Computed values

Cs2NaInI4 (P2/m) by PET-OMat-S+D3(BJ) (machine-learned potential) -> shear modulus (VRH average) 5.22 GPa, E_VRH 13.81 GPa, polycrystalline Poisson's ratio ν (Hill average) 0.322, longitudinal wave velocity of the polycrystalline aggregate 2.202 km s⁻¹, polycrystalline transverse sound velocity 1.127 km s⁻¹, Debye temperature ΘD from the average sound velocity 104.9 K